Computed values

crystal & system & functional & remark & shortest edge of the pseudocubic cell [Å] & middle edge of the pseudocubic cell [Å] & longest edge of the pseudocubic cell [Å] \\
\hline
Sc-doped m-Hf$_{0.5}$Zr$_{0.5}$O$_2$ (P21/c), 12.5 cat% Sc, with 3.12% compensating O vacancies & in-plane lattice fixed to the polar phase's (001) plane at +2% biaxial strain, most stable orientation of this phase, one Hf$_{14}$Zr$_{14}$Sc$_4$O$_{62}$ special quasirandom structure & LDA & not checked against measurements & 5.099 & 5.106 & 5.245 \\